Simulation summary

orthorhombic Mg₂CdNi₃Zn₂ (space group Immm)
functional: HSE06
formation energy: -0.1 eV per atom